Calculated properties

formula; case; functional; theoretical band gap at Γ for a periodic sheet of 81 atoms [eV]
one H2 molecule on free-standing pristine monolayer 1H-WS2; in the physisorbed state; HSE06-D3(BJ) on r2SCAN+rVV10 geometries; 2.32
1H-MoSe2 monolayer (free-standing) with one upper-face Se replaced by O, plus one Ar atom; in its physisorption well on the way out below; HSE06-D3(BJ) on r2SCAN+rVV10 geometries; 1.89